DFT results

| formula | symmetry | method | result |
|---|---|---|---|
| FePdF₆ | R3̄ | r²SCAN+U | spin polarisation of the current along its most favourable direction 0.0 %; max. AM spin splitting 0.00 eV; average altermagnetic spin splitting 0.000 eV |
| ZnCr2O4 | Fd-3m | r2SCAN | spin polarisation of the current along its most favourable direction 0.0 %; max. AM spin splitting 0.00 eV; average altermagnetic spin splitting 0.000 eV; energy of the lowest non-altermagnetic order relative to the lowest altermagnetic order -2.8 meV per magnetic atom |
| CuV2S4 | I41/amd | r2SCAN | spin polarisation of the current along its most favourable direction 0.0 %; max. AM spin splitting 0.00 eV; average altermagnetic spin splitting 0.000 eV; energy of the lowest non-altermagnetic order relative to the lowest altermagnetic order -24.2 meV per magnetic atom |
| Ti2O2F | C2/c | r²SCAN+U | spin polarisation of the current along its most favourable direction 0.0 %; max. AM spin splitting 0.00 eV; average altermagnetic spin splitting 0.000 eV; energy of the lowest non-altermagnetic order relative to the lowest altermagnetic order -50.9 meV per magnetic atom |
| Sm2Ru2O7 | Fd-3m | r2SCAN | spin polarisation of the current along its most favourable direction 0.0 %; max. AM spin splitting 0.00 eV; average altermagnetic spin splitting 0.000 eV; energy of the lowest non-altermagnetic order relative to the lowest altermagnetic order 0.0 meV per magnetic atom |
| V₂FeNiP₂ | Pmc2₁ | r2SCAN | spin polarisation of the current along its most favourable direction 0.0 %; max. AM spin splitting 0.00 eV; average altermagnetic spin splitting 0.000 eV; energy of the lowest non-altermagnetic order relative to the lowest altermagnetic order 0.0 meV per magnetic atom |
| Cs₂RhOCl₅ | Cmcm | r²SCAN+rVV10 | spin polarisation of the current along its most favourable direction 0.0 %; max. AM spin splitting 0.00 eV; average altermagnetic spin splitting 0.000 eV |
| MnCrBr₄ | Fdd2 | r²SCAN+U+rVV10 | spin polarisation of the current along its most favourable direction 0.0 %; max. AM spin splitting 0.00 eV; average altermagnetic spin splitting 0.000 eV; energy of the lowest non-altermagnetic order relative to the lowest altermagnetic order -7.7 meV per magnetic atom |
| MoBr₂F₂ | Cmce | r²SCAN+rVV10 | spin polarisation of the current along its most favourable direction 0.0 %; max. AM spin splitting 0.00 eV; average altermagnetic spin splitting 0.000 eV; energy of the lowest non-altermagnetic order relative to the lowest altermagnetic order 0.0 meV per magnetic atom |
| double perovskite La₂CuRuO₆ | - | r2SCAN | spin polarisation of the current along its most favourable direction 0.0 %; max. AM spin splitting 0.00 eV; average altermagnetic spin splitting 0.000 eV; energy of the lowest non-altermagnetic order relative to the lowest altermagnetic order -3.5 meV per magnetic atom |
| MnSeO₃ | Cc | r²SCAN+U | spin polarisation of the current along its most favourable direction 0.0 %; max. AM spin splitting 0.00 eV; average altermagnetic spin splitting 0.000 eV; energy of the lowest non-altermagnetic order relative to the lowest altermagnetic order -1.3 meV per magnetic atom |
| NaCu₃O₄ | Pm3̄n | r2SCAN | spin polarisation of the current along its most favourable direction 0.0 %; max. AM spin splitting 0.00 eV; average altermagnetic spin splitting 0.000 eV |
| NaCrF₃ | Cc | r2SCAN | spin polarisation of the current along its most favourable direction 0.0 %; max. AM spin splitting 0.00 eV; average altermagnetic spin splitting 0.000 eV; energy of the lowest non-altermagnetic order relative to the lowest altermagnetic order -24.2 meV per magnetic atom |
| clinopyroxene CaNiGe₂O₆ | - | r²SCAN+U | spin polarisation of the current along its most favourable direction 0.0 %; max. AM spin splitting 0.00 eV; average altermagnetic spin splitting 0.000 eV |
| β-ReCl₄ | - | r²SCAN+rVV10 | spin polarisation of the current along its most favourable direction 0.0 %; max. AM spin splitting 0.00 eV; average altermagnetic spin splitting 0.000 eV; energy of the lowest non-altermagnetic order relative to the lowest altermagnetic order -5.9 meV per magnetic atom |
| BaCrRuH₇ | P4₂/mmc | r2SCAN | spin polarisation of the current along its most favourable direction 0.0 %; max. AM spin splitting 0.00 eV; average altermagnetic spin splitting 0.000 eV; energy of the lowest non-altermagnetic order relative to the lowest altermagnetic order -29.8 meV per magnetic atom |